PET-OMat-S (machine-learned potential) run on GeSiS4 [I-4], P(S), 1 in 20 finished: substitution energy = 1.79 eV